compound	symmetry	system	theory	result
ZnSnO$_2$	Pca2$_1$	-	HSE06 hybrid DFT	computed minimum direct band gap 3.27 eV; mass per unit volume 5.42 g/cm^3
Hf$_2$Ir$_5$Be$_2$In	P4/mbm	-	r2SCAN, with independent particles	thin-film extinction coefficient (k) at λ = 193 nm 2.37; 193 nm refractive index (RI) of the film 1.87; layer thickness d (OD = 3, λ = 193 nm) 45 nm
CoSnTa2O8	C2/c	-	r2SCAN+U	mass per unit volume 8.06 g/cm^3; decomposition energy (negative if stable) 1 meV per atom
K$_3$Ni$_2$O$_4$	Cmcm	temperature: 300	Boltzmann equation in PET-OMat, on a structure that the potential relaxed and DFT didn't	average phonon linewidth-to-frequency ratio at 300 K from the Boltzmann transport equation with a machine-learned interatomic potential 2.87 %; MLIP-BTE fraction of phonon thermal conductivity arising from intermode tunneling at 300 K 15.46 %; relative weight of the four-phonon channel in the scattering of phonons that carry heat, from MLIP-based Boltzmann transport at 300 K 10.6 %; κ-weighted median phonon MFP (MLIP, BTE, 300 K) 6.6 nm
HfTiVO$_6$	P4$_2$nm	-	r2SCAN+U	volume per atom 10.9 Å3/atom
Sr$_4$Al$_6$WO$_{16}$	I-4	-	HSE06 hybrid DFT	computed minimum direct band gap 5.21 eV; computed band gap with SOC 5.21 eV
TaVMn$_2$	Fm-3m	-	r2SCAN meta-GGA	E$_f$ -0.09 eV atom⁻¹
MgPt2O4	I41/a	-	r2SCAN meta-GGA	net magnetic moment μ 0.00 Bohr magnetons per atom
Ba3TaNb5Si4O26	Cm	-	r2SCAN meta-GGA	elastic shear modulus 69 GPa; E-modulus 166 GPa
LaCu3Ga4O12	Im-3	temperature: 300	HSE06 hybrid DFT	4ph share of the total scattering rate of heat-carrying phonons at 300 K (HSE06 phonon BTE) 2.8 %
SiPF7	P1	(10-1) surface	r2SCAN+rVV10	surface formation energy 0.09 J m⁻²
ZnAl$_3$SiN$_5$	P222$_1$	-	r2SCAN meta-GGA	volume per atom 10.3 Å3/atom